Simulation summary

1. FeB2 [Pnma], temperature: 300, mass of: B, mass: 26.5: Boltzmann equation in r2SCAN, with B's mass set to 26.5 relative coherence contribution to the lattice thermal conductivity at 300 K (BTE, r2SCAN, one element's mass changed) 0.94 %, 4-phonon to total scattering rate ratio τ_4ph⁻¹/τ_tot⁻¹ for heat-carrying modes with one element's mass rescaled (phonon BTE, r2SCAN, 300 K) 5.2 %, κ-weighted median phonon MFP at 300 K with mass substitution on one element (Boltzmann transport, r2SCAN meta-GGA) 48.1 nm, a-axis lattice thermal conductivity κ_lat at 300 K with mass substitution on one element (r2SCAN, phonon BTE) 31.43 W/(m·K), b-axis lattice thermal conductivity at 300 K (BTE, r2SCAN) with the atomic mass of one element changed 38.60 W/(m·K), phonon thermal conductivity in the c direction at 300 K from the BTE with r2SCAN force constants and one element assigned a different mass 33.30 W/(m·K)
2. Th3PN3 [R3m], temperature: 300, mass of: Th, mass: 91.0: Boltzmann equation in r2SCAN, with Th's mass set to 91 relative coherence contribution to the lattice thermal conductivity at 300 K (BTE, r2SCAN, one element's mass changed) 1.86 %, 4-phonon to total scattering rate ratio τ_4ph⁻¹/τ_tot⁻¹ for heat-carrying modes with one element's mass rescaled (phonon BTE, r2SCAN, 300 K) 4.5 %, κ-weighted median phonon MFP at 300 K with mass substitution on one element (Boltzmann transport, r2SCAN meta-GGA) 49.9 nm, a-axis lattice thermal conductivity κ_lat at 300 K with mass substitution on one element (r2SCAN, phonon BTE) 10.69 W/(m·K), b-axis lattice thermal conductivity at 300 K (BTE, r2SCAN) with the atomic mass of one element changed 10.69 W/(m·K), phonon thermal conductivity in the c direction at 300 K from the BTE with r2SCAN force constants and one element assigned a different mass 6.61 W/(m·K)
3. Li2B2S5 [Cmcm], temperature: 300, mass of: Li, mass: 85.5: Boltzmann equation in r2SCAN, with Li's mass set to 85.5 relative coherence contribution to the lattice thermal conductivity at 300 K (BTE, r2SCAN, one element's mass changed) 12.00 %, 4-phonon to total scattering rate ratio τ_4ph⁻¹/τ_tot⁻¹ for heat-carrying modes with one element's mass rescaled (phonon BTE, r2SCAN, 300 K) 16.0 %, κ-weighted median phonon MFP at 300 K with mass substitution on one element (Boltzmann transport, r2SCAN meta-GGA) 23.4 nm, a-axis lattice thermal conductivity κ_lat at 300 K with mass substitution on one element (r2SCAN, phonon BTE) 1.24 W/(m·K), b-axis lattice thermal conductivity at 300 K (BTE, r2SCAN) with the atomic mass of one element changed 0.99 W/(m·K), phonon thermal conductivity in the c direction at 300 K from the BTE with r2SCAN force constants and one element assigned a different mass 1.42 W/(m·K)
4. MgCd3Te4 [I-42m], temperature: 300, mass of: Cd, mass: 171.2: Boltzmann equation in r2SCAN, with Cd's mass set to 171.2 relative coherence contribution to the lattice thermal conductivity at 300 K (BTE, r2SCAN, one element's mass changed) 2.00 %, 4-phonon to total scattering rate ratio τ_4ph⁻¹/τ_tot⁻¹ for heat-carrying modes with one element's mass rescaled (phonon BTE, r2SCAN, 300 K) 22.0 %, κ-weighted median phonon MFP at 300 K with mass substitution on one element (Boltzmann transport, r2SCAN meta-GGA) 200.8 nm, a-axis lattice thermal conductivity κ_lat at 300 K with mass substitution on one element (r2SCAN, phonon BTE) 3.51 W/(m·K), b-axis lattice thermal conductivity at 300 K (BTE, r2SCAN) with the atomic mass of one element changed 3.51 W/(m·K), phonon thermal conductivity in the c direction at 300 K from the BTE with r2SCAN force constants and one element assigned a different mass 3.33 W/(m·K)
5. CdInAsS [R3m], temperature: 300, mass of: S, mass: 79.0: Boltzmann equation in r2SCAN+rVV10, with S's mass set to 79 relative coherence contribution to the lattice thermal conductivity at 300 K (BTE, r2SCAN, one element's mass changed) 0.75 %, 4-phonon to total scattering rate ratio τ_4ph⁻¹/τ_tot⁻¹ for heat-carrying modes with one element's mass rescaled (phonon BTE, r2SCAN, 300 K) 19.8 %, κ-weighted median phonon MFP at 300 K with mass substitution on one element (Boltzmann transport, r2SCAN meta-GGA) 161.9 nm, a-axis lattice thermal conductivity κ_lat at 300 K with mass substitution on one element (r2SCAN, phonon BTE) 8.75 W/(m·K), b-axis lattice thermal conductivity at 300 K (BTE, r2SCAN) with the atomic mass of one element changed 8.75 W/(m·K), phonon thermal conductivity in the c direction at 300 K from the BTE with r2SCAN force constants and one element assigned a different mass 9.29 W/(m·K)
6. Mg2AsN3 [Cmc21], temperature: 300, mass of: As, mass: 28.0: Boltzmann equation in r2SCAN, with As's mass set to 28 relative coherence contribution to the lattice thermal conductivity at 300 K (BTE, r2SCAN, one element's mass changed) 0.71 %, 4-phonon to total scattering rate ratio τ_4ph⁻¹/τ_tot⁻¹ for heat-carrying modes with one element's mass rescaled (phonon BTE, r2SCAN, 300 K) 2.7 %, κ-weighted median phonon MFP at 300 K with mass substitution on one element (Boltzmann transport, r2SCAN meta-GGA) 128.3 nm, a-axis lattice thermal conductivity κ_lat at 300 K with mass substitution on one element (r2SCAN, phonon BTE) 40.54 W/(m·K), b-axis lattice thermal conductivity at 300 K (BTE, r2SCAN) with the atomic mass of one element changed 45.69 W/(m·K), phonon thermal conductivity in the c direction at 300 K from the BTE with r2SCAN force constants and one element assigned a different mass 52.83 W/(m·K)
7. HfZrO4 [P21/c], temperature: 300, mass of: Zr, mass: 178.5: Boltzmann equation in r2SCAN, with Zr's mass set to 178.5 relative coherence contribution to the lattice thermal conductivity at 300 K (BTE, r2SCAN, one element's mass changed) 3.07 %, 4-phonon to total scattering rate ratio τ_4ph⁻¹/τ_tot⁻¹ for heat-carrying modes with one element's mass rescaled (phonon BTE, r2SCAN, 300 K) 6.5 %, κ-weighted median phonon MFP at 300 K with mass substitution on one element (Boltzmann transport, r2SCAN meta-GGA) 31.5 nm, a-axis lattice thermal conductivity κ_lat at 300 K with mass substitution on one element (r2SCAN, phonon BTE) 17.16 W/(m·K), b-axis lattice thermal conductivity at 300 K (BTE, r2SCAN) with the atomic mass of one element changed 15.05 W/(m·K), phonon thermal conductivity in the c direction at 300 K from the BTE with r2SCAN force constants and one element assigned a different mass 17.47 W/(m·K)
8. Ag2Ta4O11 [R-3c], temperature: 300, grain: 20, mass of: Ag, mass: 4.0: Boltzmann equation in r2SCAN, with Ag's mass set to 4 relative coherence contribution to the lattice thermal conductivity at 300 K (BTE, r2SCAN, one element's mass changed) 46.95 %, 4-phonon to total scattering rate ratio τ_4ph⁻¹/τ_tot⁻¹ for heat-carrying modes with one element's mass rescaled (phonon BTE, r2SCAN, 300 K) 20.3 %, κ-weighted median phonon MFP at 300 K with mass substitution on one element (Boltzmann transport, r2SCAN meta-GGA) 3.5 nm, a-axis lattice thermal conductivity κ_lat at 300 K with mass substitution on one element (r2SCAN, phonon BTE) 1.40 W/(m·K), b-axis lattice thermal conductivity at 300 K (BTE, r2SCAN) with the atomic mass of one element changed 1.40 W/(m·K), phonon thermal conductivity in the c direction at 300 K from the BTE with r2SCAN force constants and one element assigned a different mass 2.27 W/(m·K)
9. BeCdSi2As4 [I-4], temperature: 300, mass of: Si, mass: 72.6: Boltzmann equation in r2SCAN, with Si's mass set to 72.6 relative coherence contribution to the lattice thermal conductivity at 300 K (BTE, r2SCAN, one element's mass changed) 0.29 %, 4-phonon to total scattering rate ratio τ_4ph⁻¹/τ_tot⁻¹ for heat-carrying modes with one element's mass rescaled (phonon BTE, r2SCAN, 300 K) 9.3 %, κ-weighted median phonon MFP at 300 K with mass substitution on one element (Boltzmann transport, r2SCAN meta-GGA) 305.2 nm, a-axis lattice thermal conductivity κ_lat at 300 K with mass substitution on one element (r2SCAN, phonon BTE) 18.04 W/(m·K), b-axis lattice thermal conductivity at 300 K (BTE, r2SCAN) with the atomic mass of one element changed 18.04 W/(m·K), phonon thermal conductivity in the c direction at 300 K from the BTE with r2SCAN force constants and one element assigned a different mass 14.78 W/(m·K)
10. HfTeSe4 [P2/m], temperature: 300, mass of: Te, mass: 178.5: Boltzmann equation in r2SCAN+rVV10, with Te's mass set to 178.5 relative coherence contribution to the lattice thermal conductivity at 300 K (BTE, r2SCAN, one element's mass changed) 3.07 %, 4-phonon to total scattering rate ratio τ_4ph⁻¹/τ_tot⁻¹ for heat-carrying modes with one element's mass rescaled (phonon BTE, r2SCAN, 300 K) 10.0 %, κ-weighted median phonon MFP at 300 K with mass substitution on one element (Boltzmann transport, r2SCAN meta-GGA) 60.7 nm, a-axis lattice thermal conductivity κ_lat at 300 K with mass substitution on one element (r2SCAN, phonon BTE) 1.33 W/(m·K), b-axis lattice thermal conductivity at 300 K (BTE, r2SCAN) with the atomic mass of one element changed 5.98 W/(m·K), phonon thermal conductivity in the c direction at 300 K from the BTE with r2SCAN force constants and one element assigned a different mass 5.96 W/(m·K)
11. pyrochlore Y2Pt2O7, temperature: 300, grain: 20, mass of: Pt, mass: 54.9: Boltzmann equation in r2SCAN, with Pt's mass set to 54.9 relative coherence contribution to the lattice thermal conductivity at 300 K (BTE, r2SCAN, one element's mass changed) 4.06 %, 4-phonon to total scattering rate ratio τ_4ph⁻¹/τ_tot⁻¹ for heat-carrying modes with one element's mass rescaled (phonon BTE, r2SCAN, 300 K) 3.9 %, κ-weighted median phonon MFP at 300 K with mass substitution on one element (Boltzmann transport, r2SCAN meta-GGA) 249.0 nm, a-axis lattice thermal conductivity κ_lat at 300 K with mass substitution on one element (r2SCAN, phonon BTE) 17.42 W/(m·K), b-axis lattice thermal conductivity at 300 K (BTE, r2SCAN) with the atomic mass of one element changed 17.42 W/(m·K), phonon thermal conductivity in the c direction at 300 K from the BTE with r2SCAN force constants and one element assigned a different mass 17.42 W/(m·K)
12. Ga3BO6 [Pnma], temperature: 300, mass of: Ga, mass: 52.0: Boltzmann equation in r2SCAN, with Ga's mass set to 52 relative coherence contribution to the lattice thermal conductivity at 300 K (BTE, r2SCAN, one element's mass changed) 11.64 %, 4-phonon to total scattering rate ratio τ_4ph⁻¹/τ_tot⁻¹ for heat-carrying modes with one element's mass rescaled (phonon BTE, r2SCAN, 300 K) 7.1 %, κ-weighted median phonon MFP at 300 K with mass substitution on one element (Boltzmann transport, r2SCAN meta-GGA) 23.4 nm, a-axis lattice thermal conductivity κ_lat at 300 K with mass substitution on one element (r2SCAN, phonon BTE) 4.74 W/(m·K), b-axis lattice thermal conductivity at 300 K (BTE, r2SCAN) with the atomic mass of one element changed 5.49 W/(m·K), phonon thermal conductivity in the c direction at 300 K from the BTE with r2SCAN force constants and one element assigned a different mass 6.28 W/(m·K)
13. CdZnS2 [P-4m2], temperature: 300, mass of: S, mass: 79.0: Boltzmann equation in r2SCAN+rVV10, with S's mass set to 79 relative coherence contribution to the lattice thermal conductivity at 300 K (BTE, r2SCAN, one element's mass changed) 1.00 %, 4-phonon to total scattering rate ratio τ_4ph⁻¹/τ_tot⁻¹ for heat-carrying modes with one element's mass rescaled (phonon BTE, r2SCAN, 300 K) 16.0 %, κ-weighted median phonon MFP at 300 K with mass substitution on one element (Boltzmann transport, r2SCAN meta-GGA) 93.1 nm, a-axis lattice thermal conductivity κ_lat at 300 K with mass substitution on one element (r2SCAN, phonon BTE) 9.55 W/(m·K), b-axis lattice thermal conductivity at 300 K (BTE, r2SCAN) with the atomic mass of one element changed 9.55 W/(m·K), phonon thermal conductivity in the c direction at 300 K from the BTE with r2SCAN force constants and one element assigned a different mass 8.24 W/(m·K)
14. chalcopyrite CdSiAs2, temperature: 300, mass of: Cd, mass: 65.4: Boltzmann equation in r2SCAN, with Cd's mass set to 65.4 relative coherence contribution to the lattice thermal conductivity at 300 K (BTE, r2SCAN, one element's mass changed) 1.36 %, 4-phonon to total scattering rate ratio τ_4ph⁻¹/τ_tot⁻¹ for heat-carrying modes with one element's mass rescaled (phonon BTE, r2SCAN, 300 K) 15.1 %, κ-weighted median phonon MFP at 300 K with mass substitution on one element (Boltzmann transport, r2SCAN meta-GGA) 190.0 nm, a-axis lattice thermal conductivity κ_lat at 300 K with mass substitution on one element (r2SCAN, phonon BTE) 10.83 W/(m·K), b-axis lattice thermal conductivity at 300 K (BTE, r2SCAN) with the atomic mass of one element changed 10.83 W/(m·K), phonon thermal conductivity in the c direction at 300 K from the BTE with r2SCAN force constants and one element assigned a different mass 9.25 W/(m·K)
15. Cu2InGaS4 [I-42m], temperature: 300, mass of: Cu, mass: 107.9: Boltzmann equation in r2SCAN, with Cu's mass set to 107.9 relative coherence contribution to the lattice thermal conductivity at 300 K (BTE, r2SCAN, one element's mass changed) 2.13 %, 4-phonon to total scattering rate ratio τ_4ph⁻¹/τ_tot⁻¹ for heat-carrying modes with one element's mass rescaled (phonon BTE, r2SCAN, 300 K) 15.7 %, κ-weighted median phonon MFP at 300 K with mass substitution on one element (Boltzmann transport, r2SCAN meta-GGA) 130.0 nm, a-axis lattice thermal conductivity κ_lat at 300 K with mass substitution on one element (r2SCAN, phonon BTE) 6.00 W/(m·K), b-axis lattice thermal conductivity at 300 K (BTE, r2SCAN) with the atomic mass of one element changed 6.00 W/(m·K), phonon thermal conductivity in the c direction at 300 K from the BTE with r2SCAN force constants and one element assigned a different mass 4.65 W/(m·K)
16. K2MgTe2 [Ibam], temperature: 300, mass of: K, mass: 234.0: Boltzmann equation in r2SCAN+rVV10, with K's mass set to 234 relative coherence contribution to the lattice thermal conductivity at 300 K (BTE, r2SCAN, one element's mass changed) 11.60 %, 4-phonon to total scattering rate ratio τ_4ph⁻¹/τ_tot⁻¹ for heat-carrying modes with one element's mass rescaled (phonon BTE, r2SCAN, 300 K) 13.2 %, κ-weighted median phonon MFP at 300 K with mass substitution on one element (Boltzmann transport, r2SCAN meta-GGA) 18.2 nm, a-axis lattice thermal conductivity κ_lat at 300 K with mass substitution on one element (r2SCAN, phonon BTE) 0.50 W/(m·K), b-axis lattice thermal conductivity at 300 K (BTE, r2SCAN) with the atomic mass of one element changed 0.40 W/(m·K), phonon thermal conductivity in the c direction at 300 K from the BTE with r2SCAN force constants and one element assigned a different mass 0.88 W/(m·K)
17. ilmenite MgSnO3, temperature: 300, mass of: Mg, mass: 65.4: Boltzmann equation in r2SCAN, with Mg's mass set to 65.4 relative coherence contribution to the lattice thermal conductivity at 300 K (BTE, r2SCAN, one element's mass changed) 2.04 %, 4-phonon to total scattering rate ratio τ_4ph⁻¹/τ_tot⁻¹ for heat-carrying modes with one element's mass rescaled (phonon BTE, r2SCAN, 300 K) 4.1 %, κ-weighted median phonon MFP at 300 K with mass substitution on one element (Boltzmann transport, r2SCAN meta-GGA) 98.1 nm, a-axis lattice thermal conductivity κ_lat at 300 K with mass substitution on one element (r2SCAN, phonon BTE) 12.77 W/(m·K), b-axis lattice thermal conductivity at 300 K (BTE, r2SCAN) with the atomic mass of one element changed 12.77 W/(m·K), phonon thermal conductivity in the c direction at 300 K from the BTE with r2SCAN force constants and one element assigned a different mass 11.88 W/(m·K)
18. Be4Se3S [P-4m2], temperature: 300, grain: 20, mass of: S, mass: 48.9: Boltzmann equation in r2SCAN+rVV10, with S's mass set to 48.9 relative coherence contribution to the lattice thermal conductivity at 300 K (BTE, r2SCAN, one element's mass changed) 0.12 %, 4-phonon to total scattering rate ratio τ_4ph⁻¹/τ_tot⁻¹ for heat-carrying modes with one element's mass rescaled (phonon BTE, r2SCAN, 300 K) 6.1 %, κ-weighted median phonon MFP at 300 K with mass substitution on one element (Boltzmann transport, r2SCAN meta-GGA) 143.9 nm, a-axis lattice thermal conductivity κ_lat at 300 K with mass substitution on one element (r2SCAN, phonon BTE) 81.61 W/(m·K), b-axis lattice thermal conductivity at 300 K (BTE, r2SCAN) with the atomic mass of one element changed 81.61 W/(m·K), phonon thermal conductivity in the c direction at 300 K from the BTE with r2SCAN force constants and one element assigned a different mass 58.22 W/(m·K)
19. SiSe [Cmc21], temperature: 300, mass of: Se, mass: 127.6: Boltzmann equation in r2SCAN+D4, with Se's mass set to 127.6 relative coherence contribution to the lattice thermal conductivity at 300 K (BTE, r2SCAN, one element's mass changed) 0.52 %, 4-phonon to total scattering rate ratio τ_4ph⁻¹/τ_tot⁻¹ for heat-carrying modes with one element's mass rescaled (phonon BTE, r2SCAN, 300 K) 14.4 %, κ-weighted median phonon MFP at 300 K with mass substitution on one element (Boltzmann transport, r2SCAN meta-GGA) 20.1 nm, a-axis lattice thermal conductivity κ_lat at 300 K with mass substitution on one element (r2SCAN, phonon BTE) 12.50 W/(m·K), b-axis lattice thermal conductivity at 300 K (BTE, r2SCAN) with the atomic mass of one element changed 0.97 W/(m·K), phonon thermal conductivity in the c direction at 300 K from the BTE with r2SCAN force constants and one element assigned a different mass 12.47 W/(m·K)
20. chalcopyrite CuGaS2 [I-42d], temperature: 300, mass of: Ga, mass: 27.0: Boltzmann equation in r2SCAN, with Ga's mass set to 27 relative coherence contribution to the lattice thermal conductivity at 300 K (BTE, r2SCAN, one element's mass changed) 1.59 %, 4-phonon to total scattering rate ratio τ_4ph⁻¹/τ_tot⁻¹ for heat-carrying modes with one element's mass rescaled (phonon BTE, r2SCAN, 300 K) 12.1 %, κ-weighted median phonon MFP at 300 K with mass substitution on one element (Boltzmann transport, r2SCAN meta-GGA) 298.4 nm, a-axis lattice thermal conductivity κ_lat at 300 K with mass substitution on one element (r2SCAN, phonon BTE) 7.45 W/(m·K), b-axis lattice thermal conductivity at 300 K (BTE, r2SCAN) with the atomic mass of one element changed 7.45 W/(m·K), phonon thermal conductivity in the c direction at 300 K from the BTE with r2SCAN force constants and one element assigned a different mass 8.32 W/(m·K)
21. Ga2GeTe [I-42d], temperature: 300, grain: 20, mass of: Te, mass: 72.6: Boltzmann equation in r2SCAN, with Te's mass set to 72.6 relative coherence contribution to the lattice thermal conductivity at 300 K (BTE, r2SCAN, one element's mass changed) 1.70 %, 4-phonon to total scattering rate ratio τ_4ph⁻¹/τ_tot⁻¹ for heat-carrying modes with one element's mass rescaled (phonon BTE, r2SCAN, 300 K) 10.1 %, κ-weighted median phonon MFP at 300 K with mass substitution on one element (Boltzmann transport, r2SCAN meta-GGA) 112.1 nm, a-axis lattice thermal conductivity κ_lat at 300 K with mass substitution on one element (r2SCAN, phonon BTE) 10.94 W/(m·K), b-axis lattice thermal conductivity at 300 K (BTE, r2SCAN) with the atomic mass of one element changed 10.94 W/(m·K), phonon thermal conductivity in the c direction at 300 K from the BTE with r2SCAN force constants and one element assigned a different mass 10.03 W/(m·K)
22. MgHfN2 [I41/amd], temperature: 300, mass of: Mg, mass: 40.1: Boltzmann equation in r2SCAN, with Mg's mass set to 40.1 relative coherence contribution to the lattice thermal conductivity at 300 K (BTE, r2SCAN, one element's mass changed) 2.68 %, 4-phonon to total scattering rate ratio τ_4ph⁻¹/τ_tot⁻¹ for heat-carrying modes with one element's mass rescaled (phonon BTE, r2SCAN, 300 K) 10.2 %, κ-weighted median phonon MFP at 300 K with mass substitution on one element (Boltzmann transport, r2SCAN meta-GGA) 154.3 nm, a-axis lattice thermal conductivity κ_lat at 300 K with mass substitution on one element (r2SCAN, phonon BTE) 13.27 W/(m·K), b-axis lattice thermal conductivity at 300 K (BTE, r2SCAN) with the atomic mass of one element changed 13.27 W/(m·K), phonon thermal conductivity in the c direction at 300 K from the BTE with r2SCAN force constants and one element assigned a different mass 11.91 W/(m·K)
23. zinc-blende CdTe [F-43m], temperature: 300, mass of: Te, mass: 209.0: Boltzmann equation in r2SCAN, with Te's mass set to 209 relative coherence contribution to the lattice thermal conductivity at 300 K (BTE, r2SCAN, one element's mass changed) 1.00 %, 4-phonon to total scattering rate ratio τ_4ph⁻¹/τ_tot⁻¹ for heat-carrying modes with one element's mass rescaled (phonon BTE, r2SCAN, 300 K) 37.0 %, κ-weighted median phonon MFP at 300 K with mass substitution on one element (Boltzmann transport, r2SCAN meta-GGA) 241.0 nm, a-axis lattice thermal conductivity κ_lat at 300 K with mass substitution on one element (r2SCAN, phonon BTE) 6.57 W/(m·K), b-axis lattice thermal conductivity at 300 K (BTE, r2SCAN) with the atomic mass of one element changed 6.57 W/(m·K), phonon thermal conductivity in the c direction at 300 K from the BTE with r2SCAN force constants and one element assigned a different mass 6.57 W/(m·K)
24. Cu2MgSiS4 [Pmn21], temperature: 300, mass of: Mg, mass: 65.4: Boltzmann equation in r2SCAN, with Mg's mass set to 65.4 relative coherence contribution to the lattice thermal conductivity at 300 K (BTE, r2SCAN, one element's mass changed) 3.06 %, 4-phonon to total scattering rate ratio τ_4ph⁻¹/τ_tot⁻¹ for heat-carrying modes with one element's mass rescaled (phonon BTE, r2SCAN, 300 K) 12.6 %, κ-weighted median phonon MFP at 300 K with mass substitution on one element (Boltzmann transport, r2SCAN meta-GGA) 130.9 nm, a-axis lattice thermal conductivity κ_lat at 300 K with mass substitution on one element (r2SCAN, phonon BTE) 5.40 W/(m·K), b-axis lattice thermal conductivity at 300 K (BTE, r2SCAN) with the atomic mass of one element changed 4.55 W/(m·K), phonon thermal conductivity in the c direction at 300 K from the BTE with r2SCAN force constants and one element assigned a different mass 5.20 W/(m·K)